| Compound | Space group | System | Theory | Remark | Surface energy σ [J m-2] | lab value |
|---|---|---|---|---|---|---|
| tetragonal TbNi2B2C | I4/mmm | (2 1 3) face, NSP calculation | r2SCAN meta-GGA | - | 2.04 | - |
| MgAl2O4 spinel | Fd-3m | (100) surface | r2SCAN meta-GGA | - | 1.41 | MgAl2O4 (spinel, Fd-3m): mean surface energy 1.8 J/m² (surface enthalpy, derived indirectly, oxide melt solution calorimetry) |
| Ca2NF | R-3m | (0001) surface | r2SCAN meta-GGA | may be polar | 1.24 | - |
| YIn3N4 | Cm | (11-1) surface | r2SCAN meta-GGA | - | 1.34 | - |
| Sc$_{6}$As$_{5}$Se (10$\bar{1}$) | C2/m | - | r2SCAN meta-GGA | - | 0.70 | - |
| ThGa$_{2}$ (105) | I4$_{1}$/amd | - | r2SCAN meta-GGA | - | 1.37 | - |
| Nb$_{2}$Be$_{3}$Al (20$\bar{2}$3) | P6$_{3}$/mmc | - | r2SCAN meta-GGA | - | 2.68 | - |
| YZrRu$_{2}$ (211) | P4/mmm | - | DFT (PBEsol) | - | 2.22 | - |